Calculated properties

Formula  Space group  System  Method  Remark  E_form [eV]
rhombohedral LiGaS2  R3m  neutral lithium vacancy, 28 atoms per supercell, pure elements as reference  PBE+D3  doubtful: it includes the strain energy of another functional's geometry  3.54
Ge3Si  Cm  neutral Ge vacancy (site 3 of 9), 36-atom cell, Ge-rich  r2SCAN  doubtful: it includes the strain energy of another functional's geometry  3.61
α-Bi2SeO5  -  neutral oxygen self-interstitial, 32 atoms per supercell, pure elements as reference  r2SCAN+D4  -  -0.48
rhombohedral ZrSi5C6  R3  neutral silicon-on-carbon antisite defect (site 2 of 4), 24 atoms per supercell, pure elements as reference  PET-OMat-S (machine-learned potential)  -  2.82